Simulation summary

We ran LDA on half-Heusler HfRhBi and found that its CBM effective mass is 0.20 m0.

We ran MACE-MPA-0 (machine-learned potential) on Ag1 Fe1 O4 (space group I-4) and found that its Voigt–Reuss–Hill shear modulus is 16.55 GPa, its modulus of elasticity (Hill average) is 41.06 GPa, its single-crystal elastic constant C11 is 70.79 GPa, its single-crystal elastic constant C12 is -7.34 GPa, its single-crystal elastic constant C13 is 19.39 GPa and its single-crystal elastic constant C33 is 34.43 GPa.

We ran r2SCAN on Cu2 Hg1 Se3 Sn1 Te1 (space group Cm) (-1.5% biaxial strain in the (010) plane) and found that its maximum first-shell Se–neighbour separation r_max is 2.696 Å and its strain perpendicular to the (010) plane is 1.389 %.

We ran r2SCAN on Hf1 In1 N2 (space group P4/mmm) and found that its mean density of states in a window of roughly ±0.4 eV centred on EF is 0.269 states/eV per atom, its Voigt–Reuss–Hill shear modulus is 85.78 GPa, its modulus of elasticity (Hill average) is 226.2 GPa, its highest Γ-point phonon frequency of the simulation cell is 505.9 cm⁻¹, its ΔE_mix vs. Fm-3m HfN and Fm-3m InN is 200.3 meV atom⁻¹ and its Hill-averaged Poisson ratio is 0.319.

When Ba1 O6 Pt1 Te1 (space group P312) is calculated with r2SCAN, the CBM effective mass is 1.45 m0.

We ran PBEsol+D3(BJ) on Al2 Cs2 S1 Sb2 (space group C2/m) and found that its calculated Eg is 0.86 eV.

We ran r²SCAN+D3(BJ)-ATM on ordered CuIn0.5Al0.5S2 (space group I-42m) (-4.5% uniaxial strain along [001]) and found that its mean atomic volume is 19.2 Å³ per atom.

When Ga1 Ge1 Mn1 (space group P4/nmm) (+2.25% shear strain between [110] and [001]) is calculated with HSE12s (remark: doubtful), the lowest optical phonon frequency at Γ (imaginary shown as negative) is 68.38 cm⁻¹.

When Ba1 Ge2 Pd1 Si1 (space group Fmm2) is calculated with r2SCAN, the a-axis lattice constant is 6.420 Å, the cell length b is 6.436 Å, the unit-cell parameter c is 10.21 Å, the ρ is 6.571 g/cc, the mean distance to the closest neighbouring atom is 2.709 Å and the mean interatomic distance between barium and its 18 nearest neighbouring atoms is 3.481 Å.

When ordered Mg0.2Cd0.8S0.2Se0.8 (space group R3m) is calculated with vdW-DF2, the formation energy from the elements is -0.81 eV atom⁻¹.

We ran HSE06 on Ga2 P1 Zr6 (space group P-62m) and found that its formation energy from the elements is -0.80 eV atom⁻¹.

When In1 Li1 Pd1 Ti1 (space group F-43m) is calculated with HSE06, the CBM effective mass is 1.21 m0.

When F2 Fr1 K1 (space group R-3m) is calculated with HSE06, the calculated direct gap Eg,dir is 7.065 eV.

When Al2 S2 Se2 Zn1 (space group P2) is calculated with r²SCAN+D3(BJ), the CBM effective mass is 0.28 m0.

We ran r2SCAN on Ir1 O4 Rb4 (space group C2/m) (remark: without LO-TO splitting) and found that its ω_max(Γ) is 704 cm⁻¹.

We ran MACE-MPA-0 (machine-learned potential) on C2 Hf1 Mo3 N2 (space group P3m1) and found that its mean atomic volume is 10.8 Å³ per atom.